Formula, Space group, System, Method, Surface energy [J m-2]
Rh6Na11KF36, P321, (11-20) face, DFT-r2SCAN, 0.31